DFT results

Calculations on Mn6SbO12 [R-3] with r²SCAN+U yield a theoretical band gap of 0.0 eV.
Calculations on Co2SrSi2 [Fddd] with HSE06 yield a theoretical band gap of 0.0 eV.
Calculations on Bi2In3Sr2 [C2/m] with r²SCAN+rVV10 yield an elastic constant (C44) of 10.4 GPa, an elastic constant (C55) of 5.2 GPa, an elastic constant (C66) of 5.5 GPa, an elastic constant (C15) of -7.2 GPa, an elastic constant (C25) of 1.2 GPa and an elastic constant (C35) of 1.6 GPa.
With r2SCAN, we obtain for TcLaSiN [P4/nmm] a nearest neighbours (Si–N) of 1.77 Å, a nearest neighbours (Tc–Si) of 2.43 Å and a nearest neighbours (La–N) of 2.45 Å.
Calculations on α-CsSO2F with r2SCAN yield a field gradient Vzz (F) of 17.7 ×10²¹ V/m² and a field gradient's asymmetry (F) of 0.06.
With r2SCAN, we obtain for In4Ir2Sc3 [P-6] an energy of formation of -0.7 eV per atom.
With r2SCAN, we obtain for ordered Zn7Ga0.5Al0.5 [P4/mmm] a plasma frequency of 10.41 eV, a rms Fermi velocity of 14.6 ×10⁵ m/s, a resistivity times mean free path of 6.85 ×10⁻¹⁶ Ω m², a lowest plasma frequency of 10.40 eV, a highest plasma frequency of 10.43 eV and a resistivity times mean free path along best axis of 6.84 ×10⁻¹⁶ Ω m².
Calculations on In2Au3Ag4 [P-1] with r2SCAN yield a reflectance (450 nm) of 73 %, a reflectance (550 nm) of 77 %, a reflectance (633 nm) of 77 % and a reflectance (650 nm) of 78 %.
Calculations on FrMn2O4 [P-1] with r²SCAN+U yield an energy above hull of 112 meV/atom, a density of 5.89 g/cm³ and a formation energy with spin-orbit coupling of -1.819 eV/atom.
With r2SCAN, we obtain for Ca3GeO4Cl2 [Pnma] a hole mass (along b) of 1.5 m_e, a hole mass (along c) of 2.9 m_e and a hole mass (along a) of 4.3 m_e.
Calculations on La5Te5S2 [C2/m] with r²SCAN+rVV10 yield an elastic constant (C46) of -4.6 GPa.
With r²SCAN+rVV10, we obtain for Ce3TlK4Se8 [R-3m] a nearest neighbours (Ce–Se) of 2.94 Å, a nearest neighbours (Tl–Se) of 3.02 Å and a nearest neighbours (K–Se) of 3.26 Å.
With r2SCAN, we obtain for CaMgGe2 [Pnma] a mean interband ε2 from 800 to 2500 nm of 19.
Calculations on AlSe [P-6m2] with r²SCAN+SOC yield a valence spin splitting of 0.00 meV and a conduction spin splitting of 0.00 meV.
Calculations on EuBe2B2O6 [Fddd] with r²SCAN shifted to the HSE06 gap yield a refractive index at long wavelengths of 1.67, an electronic permittivity of 2.77, a refractive index at 589 nm of 1.68, a birefringence at long wavelengths of 0.050, a birefringence at 589 nm of 0.050 and a Abbe number of 51.
With r2SCAN, we obtain for Ga4GeS7 [Pc] an electron mass (along a) of 0.27 m_e, an electron mass (along b) of 0.40 m_e and an electron mass (normal to the ab plane) of 1.4 m_e.